* a-InGaZnO₄ obtained at a quenching rate of 3 K ps⁻¹, Ga atom (bonded to 5 O at 1.91 to 1.98 Å), defect-free, quenched sample 4: LAK on r²SCAN geometries (remark: such values missed their lab check; a learned potential made the glass; the sign means little, as η is near 1) C_Q(⁷¹Ga) 10.1 MHz